* ordered GaSe0.5S0.5, 2D form, bilayer, parallel stacking, S over Ga: PBE+D3(BJ) interlayer binding energy of the bilayer 0.293 J m⁻²
* BiSbTe3, 2D form, 2L, parallel orientation, Te eclipsing Te: PET-MAD-S 1.6+D3(BJ) (machine-learned potential) interlayer binding energy of the bilayer 0.181 J m⁻²
* SnSSe, 2D form, bilayer, one layer rotated by 180°, Se directly above S: r2SCAN+D3(BJ) interlayer binding energy of the bilayer 0.166 J m⁻²
* GaSe, 2D form, bilayer, parallel stacking, Se above a hollow site: PET-OMAD-S+D3(BJ) (machine-learned potential) interlayer binding energy of the bilayer 0.469 J m⁻²
* MoTe2, 2D form, bilayer, one layer rotated by 180°, Te directly above Mo: LDA interlayer binding energy of the bilayer 0.260 J m⁻²
* Sb2SeTe2, 2D form, bilayer, one layer rotated by 180°, Te directly above Se: MACE-MPA-0+D3(BJ) (machine-learned potential) interlayer binding energy of the bilayer 0.268 J m⁻²
* CdCl2, sheet, two layers, turned 180°, Cl over Cl: r2SCAN+D3(BJ) interlayer binding energy of the bilayer 0.111 J m⁻²
* Sb2Se2Te, 2D form, bilayer, one layer rotated by 180°, Se directly above Sb: PET-MAD-S 1.6+D3(BJ) (machine-learned potential) interlayer binding energy of the bilayer 0.349 J m⁻²
* SnS2, sheet, two layers, parallel, S over Sn: PBE+D3(BJ) interlayer binding energy of the bilayer 0.282 J m⁻²
* GaTe, sheet, two layers, turned 180°, Te over a hollow: PBE+D3(BJ) interlayer binding energy of the bilayer 0.309 J m⁻²
* InTe, sheet, two layers, turned 180°, Te over Te: PBE+D3(BJ) interlayer binding energy of the bilayer 0.176 J m⁻²
* ordered In0.5Ga0.5Te, 2D form, bilayer, parallel stacking, Te above a hollow site: PBEsol+D4 interlayer binding energy of the bilayer 0.358 J m⁻²
* Bi2Se3, 2D form, bilayer, one layer rotated by 180°, Se directly above Bi: PBE+D3 interlayer binding energy of the bilayer 0.319 J m⁻²
* PbBi2Te4, sheet, two layers, turned 180°, Te over a deeper Te: rev-vdW-DF2 interlayer binding energy of the bilayer 0.291 J m⁻²
* ordered HfNI0.5Br0.5, 2D form, bilayer, one layer rotated by 180°, I directly above N: PET-MAD-S 1.6+D3(BJ) (machine-learned potential) interlayer binding energy of the bilayer 0.337 J m⁻²
* ZrS2, sheet, two layers, parallel, S over a deeper S: MACE-MPA-0+D3(BJ) (machine-learned potential) interlayer binding energy of the bilayer 0.428 J m⁻²
* WSSe, 2D form, bilayer, parallel stacking, S over W: PBE+D3(BJ) interlayer binding energy of the bilayer 0.553 J m⁻²
* ScGaS3, sheet, two layers, turned 180°, S over a deeper S: LDA interlayer binding energy of the bilayer 0.247 J m⁻²
* Bi2SeTe2, 2D form, bilayer, 180° twist, Te on top of Te: LDA interlayer binding energy of the bilayer 0.268 J m⁻²
* SnZnSe2, 2D form, bilayer, 180° twist, Se on top of Se: PBE+D3(BJ) interlayer binding energy of the bilayer 0.208 J m⁻²
* WTe2, sheet, two layers, parallel, Te over a hollow: rev-vdW-DF2 (remark: doubtful) interlayer binding energy of the bilayer 0.310 J m⁻²
* GeBi2Te4, 2D form, 2L, parallel orientation, Te eclipsing Te: LDA interlayer binding energy of the bilayer 0.111 J m⁻²
* SnZnTe2, 2D form, bilayer, parallel stacking, Te above a hollow site: PET-OMat-S+D3(BJ) (machine-learned potential) interlayer binding energy of the bilayer 0.372 J m⁻²
* ordered In0.5Ga0.5Se0.5Te0.5, 2D form, bilayer, one layer rotated by 180°, Se directly above Te: SevenNet-0+D3(BJ) (machine-learned potential) interlayer binding energy of the bilayer 0.221 J m⁻²
* MoS2, 2D form, bilayer, one layer rotated by 180°, S directly above Mo: LDA interlayer binding energy of the bilayer 0.287 J m⁻²
* BiSbSe3, sheet, two layers, turned 180°, Se over Sb: PBE+D4 interlayer binding energy of the bilayer 0.364 J m⁻²
* CdI2, 2D form, bilayer, parallel stacking, I over Cd: PBE+D3(BJ) interlayer binding energy of the bilayer 0.210 J m⁻²
* InS, sheet, two layers, parallel, S over a hollow: MACE-MPA-0+D3(BJ) (machine-learned potential) interlayer binding energy of the bilayer 0.312 J m⁻²
* WS2, 2D form, bilayer, parallel stacking, S over W: MACE-MPA-0+D3(BJ) (machine-learned potential) interlayer binding energy of the bilayer 0.607 J m⁻²
* Y2Te2Se, 2D form, bilayer, one layer rotated by 180°, Te directly above Y: r2SCAN+D3(BJ)-ATM interlayer binding energy of the bilayer 0.226 J m⁻²
* PtS2, 2D form, bilayer, 0° twist, S over deeper-lying S: rev-vdW-DF2 interlayer binding energy of the bilayer 0.378 J m⁻²
* ScSbSe2Te, 2D form, bilayer, one layer rotated by 180°, Te directly above Se: PET-MAD-S 1.6+D3(BJ) (machine-learned potential) interlayer binding energy of the bilayer 0.241 J m⁻²